Computed values

rSCAN gives gamma′-GaNi<sub>3</sub> a total magnetic moment per atom of 0.2 μB/atom. Measurements on GaNi3 (Pm-3m) find a saturation moment per atom of 0.122 μB (doped with 1 at.% Fe; printed per Fe atom, magnetization).
PBE+U predicts that IrNa<sub>3</sub>Ni<sub>2</sub>O<sub>6</sub> in C2/m has a total magnetic moment per atom of 0.0 μB/atom.